First-principles data

- Ni₃Cu₂ in R-3m, No. 166: r2SCAN meta-GGA PDOS(EF) of nickel 3d orbitals per eV per atom of Ni 1.44, PDOS(EF) of copper 3d orbitals per eV per atom of Cu 0.18
- Ca2HfSe4 in Pbam: r2SCAN+rVV10 principal component of the electric field gradient at the calcium site 2.07 ×10²¹ V/m², asymmetry parameter of the electric field gradient at Ca 0.67, magnitude of CQ(Ca) 2.04 MHz, highest-frequency Ca NQR line 0.416 MHz, principal component of the electric field gradient at the hafnium site -14.1 ×10²¹ V/m², asymmetry parameter of the electric field gradient at Hf 0.14
- Ce₂Sc₂Si₂C in I4/mmm, No. 139: r2SCAN meta-GGA ⟨ε2^inter⟩ (800–2500 nm) 18
- YGa₂Sn₂ in Cmcm, No. 63: r2SCAN meta-GGA volume 23 A^3/atom
- CaZn₂F₆ in P-31m, No. 162: r2SCAN meta-GGA ⟨q_Bader⟩(Ca) 1.71 e, ⟨q_Bader⟩(Zn) 1.51 e, ⟨q_Bader⟩(F) -0.79 e
- TbMg₃ in Fm-3m, No. 225: r2SCAN meta-GGA real part ε1 of the complex permittivity for 633 nm light -1.2, ε″(633 nm) 18
- Fr₂TlLuF₆ in Fm-3m, No. 225: r2SCAN meta-GGA energy offset between the first and second valence bands 0.83 eV
- MnBe₁₂ in I4/mmm, No. 139: r2SCAN meta-GGA unscreened Drude plasma energy 4.20 eV, lowest unscreened intraband plasma energy over electric-field directions 3.76 eV, energy of the lowest plasmon mode 19.97 eV, solar absorptance αs (opaque) 46 %, luminous transmittance T_lum for a 10 nm thin film 26 %, hyperbolic bandwidth 0.00 eV